Simulation summary

1. TaSSe (#186), freestanding sheet, layer count 2: vdW-DF-C09 (remark: doubtful) workfunction 5.83 eV
2. NbZrS2Te2 (#10), freestanding sheet, 1-layer: r2SCAN+D3(BJ) workfunction 4.86 eV
3. CsCl-type ScRu (110), d_slab = 9.1 Å: GGA-PBEsol workfunction 3.70 eV
4. InAlN2 (11-20) (#166), d_slab = 9.2 Å: GGA-PBEsol workfunction 4.56 eV
5. FeNiB2 (010) (#26), d_slab = 7.9 Å: GGA-PBE (remark: doubtful) workfunction 5.12 eV
6. FeGa (Pm-3m), (110) surface, 10.2 Å film: r²SCAN workfunction 4.66 eV
7. CsAgF3 (100) (#140), d_slab = 6.3 Å: r²SCAN workfunction 6.41 eV
8. CuZnSe2 (11-20) (#160), d_slab = 7.8 Å: PW91 workfunction 5.58 eV
9. InBi, (100)-oriented slab, thickness of about 10 Å, with substitution of the outermost Bi by Sb: GGA-PBE workfunction 4.06 eV
10. Co2AgCu (010) (#8), d_slab = 5.2 Å: vdW-DF-cx workfunction 4.22 eV
11. TiN (110), d_slab = 6.0 Å: GGA-PBEsol workfunction 3.33 eV [measured: TiN (Fm-3m): work function 4.7 eV]
12. HfZrZn (110) (#107), d_slab = 6.8 Å: GGA-PBEsol workfunction 4.16 eV
13. NiCoSi4 (R-3m), (11-20) surface, 3.8 Å film: GGA-PBE workfunction 4.64 eV
14. RhAl3 (P4/mmm), (110) surface, 10.1 Å film: GGA-PBE workfunction 4.49 eV
15. BiVN2F2 (Cmmm), (010) surface, 11.3 Å film: GGA-PBE workfunction 4.94 eV
16. InGa2Se3, Ge at the In position (Ge_In) (site 2 of 2) in a sheet, 25% Ge-doped: DFT-LDA (remark: doubtful) workfunction 4.35 eV
17. Pd4ZnAl (100) (#31), d_slab = 6.1 Å: GGA-PBEsol workfunction 4.74 eV
18. WAlBi (100) (#107), d_slab = 5.3 Å: WC workfunction 3.91 eV
19. Mo2CoS4 (110) (#12), d_slab = 9.2 Å: r²SCAN workfunction 4.90 eV
20. AsNbS4 (#8), freestanding sheet, layer count 2: r2SCAN+rVV10 (remark: doubtful) workfunction 5.90 eV
21. Ca2CuO2Cl2 (100) (#139), d_slab = 7.7 Å: r²SCAN workfunction 5.03 eV
22. TiWRu2 (110) (#123), d_slab = 12.5 Å: GGA-PBEsol workfunction 4.62 eV
23. MnP-type PtGe (100), d_slab = 11.5 Å: rev-vdW-DF2 workfunction 5.00 eV
24. AgNiIn (100) (#107), d_slab = 4.7 Å: GGA-PBEsol workfunction 4.38 eV